Computed values

Task: estimate the HSE06 hybrid DFT result for a vacancy on the O sublattice paired with a substitutional La impurity at the Hf site in HZO (HfZrO4) (Pc, #7) (polar orthorhombic phase, Hf and Zr in alternate (001) planes, charge -2, spin 1/2, on the O site with 2 Hf and 1 Zr at a mean 2.11 Å, about C1 symmetry, nucleus: Zr with 6 O at 2.05 to 2.38 Å, 5.06 Å from the atom with the most spin).
Answer: Voronoi atomic spin population ρ 0.002 electrons and s-orbital spin population in the atom's PAW sphere -0.003 electrons

Q: What does r2SCAN meta-GGA give for the (100) surface of Rh2Si (Pnma) (Co2Si-type structure, axes b < a < c, 16.4 Å slab, relaxed in the 1×1 cell, cut between atomic planes 0.72 Å apart, with Rh outermost on both sides, on one of the slab's two faces, for the Rh atom 0.94 Å below the outermost atom)?
A: The outward relaxation relative to the bulk-terminated position is 0.03 Å, the displacement parallel to the surface from the ideal bulk site is 0.06 Å, the net Bader charge is -0.57 e and the d_min(Rh-Si) is 2.395 Å.

Q: What does LAK ΔSCF on r2SCAN geometries give for a Zn atom (with a share of the trapped electrons; neighbours O at 1.94 and 1.99 Å; H at 1.88 Å; nearest metal Zn at 2.76 Å; 1.88 Å from the defect) at an O vacancy holding one H (charge -1; as H on metal; the missing O was bonded to 1 In and 2 Zn; nearest metals Zn at 1.8 Å, In at 2.4 Å, Zn at 2.4 Å, In at 3.4 Å and Zn at 3.7 Å) in amorphous In-Zn-O with In:Zn = 1:1 (remark: not checked against measurements; a learned potential made the glass; it may ionize in a larger cell; metals trap two of the electrons, and in HSE06 such forms are almost never as stable as charge +1; without the cell's charged background, about 0.2 eV higher per unit of positive charge)?
A: The Zn 2p core-level binding energy shift relative to the Zn average in the defect-free film is -0.40 eV.

Q: What does r2SCAN+rVV10 give for a shorted capacitor of polar (Pca21) Hf0.5Zr0.5O2 (001) on Ti-ended TiN(111) and under Al(111) (8 cation planes thick, ordered alloy, rock-salt TiN and fcc Al strained to fit the film, abrupt single-domain model, polarization counted from cubic fluorite, at the top electrode) (remark: this method missed its lab check; the top electrode is strained by up to 6.9%; an electrode reconstructed; includes any change in the interface's bonding)?
A: The change in electron barrier height on polarisation reversal (pointing away from the electrode minus towards it) is -0.45 eV and the λ_eff is -0.037 Å.

Task: estimate the harmonic transition-state theory on RPBE//rev-vdW-DF2 result for the reaction ZrF4* + AlH3* → AlH3F* + ZrF3* on Al-terminated D023-ZrAl3(110).
Answer: log10 of the site-normalized forward rate constant in s⁻¹ at unit coverages, 200 °C 0.3, log10 of the site-normalized forward rate constant in s⁻¹ at unit coverages, 300 °C 2.6, log10 of the site-normalized forward rate constant in s⁻¹ at unit coverages, 400 °C 4.2 and lg(k_rev/s⁻¹) at 300 °C, site-normalised, unit coverages 9.1

Task: estimate the HSE06 hybrid DFT result for Cd on C's site in C (Fd-3m) (charge +1, spin 3/2, about Td symmetry, nucleus: Cd with 12 C at 1.92 to 2.58 Å, part of the defect, 1.92 Å from the atom with the most spin).
Answer: Voronoi atomic spin population ρ 0.301 electrons, s-orbital spin population in the atom's PAW sphere -0.037 electrons, site-projected net spin of p character (PAW sphere) 0.409 electrons, d contribution to the site's PAW-sphere spin magnetisation 0.170 electrons and f-electron spin density integrated over the atomic PAW sphere 0.026 electrons

Q: What does r2SCAN meta-GGA give for an O atom (neighbours Ga at 1.86 Å (which has 4 O), Ga at 1.95 Å (5 O), In at 2.13 Å (4 O); 3.25 Å from the defect) at an O vacancy holding one H (charge 0; as H on metal; the missing O was bonded to 2 In and 2 Ga; nearest metals Ga at 2.0 Å, Ga at 2.0 Å, In at 2.5 Å, In at 2.5 Å and In at 3.5 Å) in In-Ga-Zn oxide (amorphous, 2:3:1 metal atomic ratio) (remark: not checked against measurements; a learned potential made the glass; this form is never the stable one in HSE06)?
A: The ¹⁷O isotropic hfcc is -54.1 MHz, the smallest-magnitude ¹⁷O A-tensor principal component is -44.4 MHz, the principal value of A(¹⁷O) with the second-largest magnitude is -44.9 MHz and the ¹⁷O hyperfine principal value (largest in magnitude) is -72.9 MHz.

Task: estimate the PBE0-D3(BJ) on r2SCAN+rVV10 geometries result for the reaction Si-N + HBr → Si-Br + H-N of one molecule with one Si-N bond in Si-rich a-SiN:H with 13 at.% H (Si52N56H16 model) (single site chosen for low TS energy: bond length 1.78 Å, attacked Si bound to 3 N and 1 Si, leaving N bound to 3 Si, Si–N–Si angles of 103° and 113° to the reacting bond) (remark: the same calculation in r2SCAN+rVV10 missed its lab check on reaction energies; the glass is a bond-switching model; the attacked bond doesn't fully break).
Answer: energy of the product minus that of the free molecule plus the empty glass -0.89 eV

Q: What does HSE06 ΔSCF on r2SCAN geometries give for B on Be's site next to B on Be's site in wurtzite BeO (P63mc) (charge 0, atom: B with 3 O at 1.40 to 1.64 Å and 1 B at 1.73 Å, part of the defect) (remark: such values missed their lab check, which had only other elements)?
A: The B 1s XPS chemical shift vs. B on the Be site (q = +1) is -3.29 eV.

Q: What does DD-r2SCAN give for a substitutional Ir impurity at the Ti site in tetragonal strontium titanate (I4/mcm, #140) (spin magnetic moments of 3 and 2 μB in charge states +2 and +1, respectively) (remark: depends on the cell's size; may include a distortion of the host itself; such values missed their lab check)?
A: The E(q = +2, R_eq of q = +1) − E(q = +2, R_eq of q = +2) is 0.87 eV, the Huang-Rhys parameter for charge state +2, from the relaxed geometry of charge state +1 is 16, the ħΩ (charge +2, +2/+1 configuration coordinate) is 43 meV, the E(q = +1, R_eq of q = +2) − E(q = +1, R_eq of q = +1) is 0.89 eV, the Huang-Rhys parameter for charge state +1, from the relaxed geometry of charge state +2 is 16 and the ħΩ (charge +1, +2/+1 configuration coordinate) is 45 meV.

Q: What does rev-vdW-DF2 give for N2H4 adsorbed on Mo(110) already carrying 1.7 C6H6 adsorbates per square nanometre (slab cell with a surface area of 1.75 nm²)?
A: The q_ads (Bader) is -0.03 e, the adsorbate-induced work function change is -0.41 eV and the upper end of the adsorbate's harmonic vibrational spectrum is 3322 cm-1.

Task: estimate the HSE06 hybrid DFT result for Mg on Si's site next to P on Si's site in β-Si3N4 (P63/m) (in its lowest form at each charge) (remark: not checked against measurements).
Answer: lowest principal value of the defect elastic dipole, q = -1, Fermi energy at the valence-band maximum (expansion positive) 6.4 eV, intermediate principal value of the force dipole tensor (elastic dipole, positive for dilation of the crystal) in the -1 charge state, E_F at the valence band top 10.1 eV and maximum principal elastic dipole, charge -1, E_F − E_VBM = 0 (positive for expansion) 14.1 eV